Computed values

Crystal  Space group  Case  Method  Remark  Result
Rh2Sn5  C2/c  -  r2SCAN meta-GGA  -  total DOS at the Fermi energy calculated with SOC 0.42 per eV per atom
SrYPt2Ga2  P-3m1  -  r2SCAN meta-GGA  -  plasma frequency 5.07 eV; square root of the mean-square Fermi velocity 6.30 ×10⁵ m/s; product of electrical resistivity ρ and carrier mean free path λ 13.2 ×10⁻¹⁶ Ω m²; min. plasma freq. 2.81 eV; maximum plasma frequency 5.89 eV; product of resistivity and electron mean free path along the most favourable axis 10.3 ×10⁻¹⁶ Ω m²
CaIn4La5  P4/mmm  -  r2SCAN meta-GGA  -  n(La 5d) per atom summed over filled states 2.3; normalized first moment of the occupied La 5d projected density of states about E_F -1.44 eV; n(La 4f) per atom summed over filled states 0.1; normalized first moment of the occupied La 4f projected density of states about E_F -0.85 eV; n(In 5s) per atom summed over filled states 1.2; normalized first moment of the occupied In 5s projected density of states about E_F -5.34 eV
Bi2CeRb3Se6  C2/m  -  r2SCAN+rVV10 shifted to the HSE06 gap  -  calculated optical absorption onset relative to E_g 1.59 eV; optical absorption edge at 10 μm⁻¹ (direct transitions only) 4.43 eV; optical absorption coefficient for vertical transitions at a wavelength of 589 nm 0.00 per μm; photovoltaic efficiency limit of a 0.5 μm film from direct optical transitions 1.4 %
Ba2Au5Ga  I4mm  -  r2SCAN meta-GGA  -  Ba 5d contribution to N(E_F) in states per eV per Ba atom 0.48; Au 5d contribution to N(E_F) in states per eV per Au atom 0.058; Ga 4s contribution to N(E_F) in states per eV per Ga atom 0.13; Ga 4p contribution to N(E_F) in states per eV per Ga atom 0.50
InScZr6  P-6m2  -  r2SCAN meta-GGA  metallic, and in good metals electrons carry most of the heat  Pugh ratio (K/G) 2.05; P-wave velocity V_P 4.84 km/s; transverse elastic wave velocity v_t 2.63 km/s; v_m 2.94 km/s; Debye temperature 307 K; minimum lattice thermal conductivity κ_min 0.69 W/mK
AgCl5K2Sr  Cmc21  -  r2SCAN+rVV10  -  n(K 3p) per atom summed over filled states 6.0; K 3p-band center vs. VBM (occupied states) -12.37 eV; n(Ag 4d) per atom summed over filled states 9.9; Ag 4d-band center vs. VBM (occupied states) -1.80 eV; n(Cl 3p) per atom summed over filled states 5.7; Cl 3p-band center vs. VBM (occupied states) -2.38 eV
I3Na2Rb  Immm  -  r2SCAN+rVV10  -  E_form -1.5 eV per atom
AlCoZr4  I422  -  r2SCAN meta-GGA  -  n(Zr 4d) per atom summed over filled states 3.1; normalized first moment of the occupied Zr 4d projected density of states about E_F -1.29 eV; n(Co 3d) per atom summed over filled states 7.8; normalized first moment of the occupied Co 3d projected density of states about E_F -1.98 eV; n(Al 3p) per atom summed over filled states 2.5; normalized first moment of the occupied Al 3p projected density of states about E_F -2.08 eV
Cl4RbTl3  Cmmm  -  r2SCAN+rVV10  -  n(Rb 4p) per atom summed over filled states 6.0; Rb 4p-band center vs. VBM (occupied states) -9.68 eV; n(Tl 6s) per atom summed over filled states 1.9; Tl 6s-band center vs. VBM (occupied states) -3.57 eV; n(Tl 6p) per atom summed over filled states 0.7; n(Cl 3p) per atom summed over filled states 5.5
AgCl6Fe2  C2  -  r2SCAN+U+rVV10  -  shortest Fe–Cl distance 2.18 Å; shortest Ag–Cl distance 2.60 Å
CrGa2N2V3  P3m1  -  r2SCAN meta-GGA  -  ⟨V_Bader⟩(V) 9.8 Å^3; ⟨V_Bader⟩(Cr) 9.9 Å^3; ⟨V_Bader⟩(Ga) 17.3 Å^3; ⟨V_Bader⟩(N) 9.7 Å^3
Ba4ORbSb3  I4/mcm  -  r2SCAN+SOC  -  valence-band spin splitting 0.00 meV; valence-band spin-splitting strength α_v 0.00 eV Å; spin-splitting energy ΔE (CB) 0.00 meV; linear spin-splitting coefficient of the conduction band 0.00 eV Å
H9KRbRe  Pnma  -  r2SCAN shifted to the HSE06 gap  -  refractive index for 589 nm light polarised parallel to the a-axis 1.72; refractive index n_b at 589 nm 1.71; refractive index at 589 nm for light polarized along c 1.72
Bi3Mg7N2  Cmmm  -  r2SCAN+rVV10  -  (ρλ)_max (worst transport axis) 28.7 ×10⁻¹⁶ Ω m²
Al4Cu3InLa2  P-4m2  -  r2SCAN meta-GGA  -  interband imaginary permittivity ε″ at 0.5 eV 58; interband imaginary permittivity ε″ at 0.75 eV 28; interband imaginary permittivity ε″ at 1 eV 22; interband imaginary permittivity ε″ at 1.25 eV 21; interband imaginary permittivity ε″ at 1.5 eV 18; interband imaginary permittivity ε″ at 2 eV 20
InMnS7Y3  P63  -  r2SCAN meta-GGA  -  Pugh ratio (K/G) 1.68; P-wave velocity V_P 4.88 km/s; transverse elastic wave velocity v_t 2.81 km/s; v_m 3.12 km/s; Debye temperature 333 K; minimum lattice thermal conductivity κ_min 0.75 W/mK
Ba2Nb10O30Sr3  P1  -  r2SCAN meta-GGA  -  m_e* 1.30 mₑ
K2Y2PaSe6  C2/m  -  r2SCAN+rVV10  -  principal EFG component V_zz at the K site -1.25 ×10²¹ V/m²; EFG asymmetry parameter η at the K site 0.06; K NQCC (absolute value) 1.83 MHz; position of the highest-frequency peak in the potassium NQR spectrum 0.913 MHz; principal EFG component V_zz at the Y site 1.41 ×10²¹ V/m²; EFG asymmetry parameter η at the Y site 0.27
FeNbRuSn  F-43m  -  r2SCAN meta-GGA  -  density of electronic states at ε_F 0.32 per eV per atom
Ba2LaF6  Immm  -  r2SCAN meta-GGA  -  Pugh ratio (K/G) 2.40; P-wave velocity V_P 4.52 km/s; transverse elastic wave velocity v_t 2.34 km/s; v_m 2.62 km/s; Debye temperature 293 K; minimum lattice thermal conductivity κ_min 0.73 W/mK
NbTa8W2  C2/m  -  r2SCAN meta-GGA  -  C11 311 GPa; C12 172 GPa; C13 166 GPa; C22 306 GPa; C23 165 GPa; C33 319 GPa
C15H12BrN3O  P21  -  r2SCAN+rVV10  -  m_e* 8.70 mₑ
C4H10Cl2CuN2O4  C2/c  -  r2SCAN+rVV10  -  principal EFG component V_zz at the N site -6.77 ×10²¹ V/m²; EFG asymmetry parameter η at the N site 0.43; N NQCC (absolute value) 3.35 MHz; position of the highest-frequency peak in the nitrogen NQR spectrum 2.87 MHz; principal EFG component V_zz at the Cu site -12.4 ×10²¹ V/m²; EFG asymmetry parameter η at the Cu site 0.23
Ta4Co5Sb5  I-4  121Sb Mössbauer spectrum  r2SCAN meta-GGA  -  ⟨δ⟩ relative to InSb 2.72 mm/s
HSeZn  C2/m  -  r2SCAN+rVV10  -  n(Zn 3d) per atom summed over filled states 10; Zn 3d-band center vs. VBM (occupied states) -6.43 eV; n(H 1s) per atom summed over filled states 1.0; H 1s-band center vs. VBM (occupied states) -5.03 eV; n(Se 4p) per atom summed over filled states 5.1; Se 4p-band center vs. VBM (occupied states) -2.20 eV
Sr3La3YTe8  R-3m  -  r2SCAN+rVV10  -  hyperbolic bandwidth 0.00 eV; absorptive part ε_2 of the interband dielectric function averaged from 800 to 2500 nm 1.6
CoS6Ti3  P-31c  -  r2SCAN meta-GGA  -  C11 168 GPa; C12 32.5 GPa; C13 31.5 GPa; C33 118 GPa; C44 46.3 GPa; C15 8.0 GPa
Cs2MnZr3O8  R3m  -  HSE06 hybrid DFT  -  calculated direct gap E_g^dir 3.97 eV
Ca2Pd4Sn3Zn  P-4m2  -  r2SCAN meta-GGA  metallic, and in good metals electrons carry most of the heat  Pugh ratio (K/G) 7.31; P-wave velocity V_P 3.73 km/s; transverse elastic wave velocity v_t 1.27 km/s; v_m 1.44 km/s; Debye temperature 154 K; minimum lattice thermal conductivity κ_min 0.45 W/mK
NpRbRhS3  P21/m  -  r2SCAN+rVV10  -  E_form -1.4 eV per atom
Ir2PdZn3Zr3  P-62m  -  r2SCAN meta-GGA  -  atomic volume 17 A^3/atom